- solid Nb2(C6H7P)4Cl8 (C6H7P has SMILES Pc1ccccc1), molecular crystal, space group Pbca, 4 formula units per primitive cell: rev-vdW-DF2 mean Nb-Cl bond length 2.536 Å, mean Nb-P bond length 2.627 Å, mean bridged Nb-Nb distance 2.785 Å, minimum intermolecular Cl–H distance 2.63 Å, minimum intermolecular C–H distance 2.70 Å, shortest intermolecular H···H distance 2.17 Å